First-principles data

HSE06 hybrid DFT gives the (100) surface of Ag3CuIn [Pnma] (7.0 Å film) a calculated VBM–CBM gap of 0.00 eV. r2SCAN+D3(BJ) predicts that the YKO2 (11-20) surface [P63/mmc] (6.9 Å thick layer) has an ionization energy of 3.47 eV. HISS gives the Al8CuRu3 (010) surface [Immm] (4.2 Å thick layer) a calculated VBM–CBM gap of 0.00 eV. HSE06 hybrid DFT gives CuMgCa [Pbcm] a calculated VBM–CBM gap of 0.00 eV.